DFT results

IrGe (110) (space group No. 62), 6.0 Å film by r²SCAN → electronic density of states near the Fermi level (within about 0.2 eV) 0.474 states/eV per atom
Hf4C2AsTe (space group No. 187) by r²SCAN → electronic density of states near the Fermi level (within about 0.2 eV) 0.282 states/eV per atom